ordered Ge0.5Si4.5C in P3m1, no. 156 by rev-vdW-DF2 → electronic density of states near the Fermi level (within about 0.4 eV) 0.132 states/eV per atom
gamma-nitrogen (N), external pressure of 1 GPa by HSE06+BSE → lowest direct exciton binding energy 5.316 eV, lowest optically allowed excitonic transition energy 7.603 eV, BSE refractive index at 589 nm 1.445 [measured: N2 (solid) at ambient pressure: refractive index 1.22 (4 K)]
Ir2AlIn in P-3m1 by MS2 → electronic density of states near the Fermi level (within about 0.4 eV) 0.400 states/eV per atom
Cr3 Pd5 Pt2 in P4/mmm, no. 123 by PET-OMat-S (machine-learned potential) (remark: without LO-TO splitting) → highest optical phonon frequency at Γ 263 1/cm
Ag3 Co6 Ru1 in P3m1, no. 156 by MACE-MPA-0 (machine-learned potential) → G_VRH 60.90 GPa, VRH-averaged elastic modulus E 161.1 GPa, C11 278.3 GPa, C12 130.8 GPa, C13 77.67 GPa, C33 248.0 GPa
Be5 Fe1 in F-43m, no. 216, FM spin arrangement by PBEsol → cell length a 5.790 angstrom, crystal density 3.452 g/cc, ⟨dNN⟩ 2.155 angstrom [measured: Be5 Fe1 (UNi5 type, F-43m): a = 5.884 Å; Be5 Fe1 (phase not stated): density 3.289 g/cm³ (X-ray density)]
Br2 Cl1 H1 Tl4 in P2/m, no. 10, keeping the Cs4HClBr2 lattice by PBEsol (remark: doubtful) → me* 0.63 m0
RuPt4NiSi4 in Amm2, +1% uniaxial strain along [100], other dimensions held by N12 → electronic density of states near the Fermi level (within about 0.2 eV) 0.487 states/eV per atom
cubic potassium niobium oxide, under uniaxial strain of +3% in the [001] direction, other dimensions fixed by HSE06 → calculated smallest direct gap 3.443 eV, median energy of optical transitions 6.958 eV, ΔE vs. the undeformed cell 13.71 meV atom⁻¹, uniaxial stress (+ tensile, − compressive) 11.19 GPa
Cs2 H2 Te1 in C2/c, no. 15 by sX-LDA → calculated band gap 2.93 eV
In2 O5 Pb3 Se1 in P4/mmm, no. 123 by PBEsol (remark: doubtful: the cell is unstable against strain in DFT) → C11 153.7 GPa, C12 123.7 GPa, C13 69.41 GPa, C33 99.07 GPa, C44 -45.43 GPa
C9H6FNO3S in P-1, no. 2 by HSE12s → calculated band gap 4.05 eV
Co4 Ir1 Ta1 in F-43m, no. 216 by r²SCAN → electronic density of states near the Fermi level (within about 0.2 eV) 0.931 states/eV per atom, spin polarization near the Fermi level -57.92 %, maximum local spin moment 1.929 μB
Ba2Mg6Si2Ge in Amm2 by HSEsol → calculated band gap 0.00 eV
Ga6 In1 P7 in I-4m2, no. 119, under biaxial strain of +1% in the (110) plane by PET-OMat-S (machine-learned potential) → ΔE vs. the undeformed cell 1.558 meV atom⁻¹, mean biaxial stress (tension positive) 1.166 GPa
Zr4Cu3Ni5Sn4 in P-43m by r²SCAN → ΔHf -0.41 eV per atom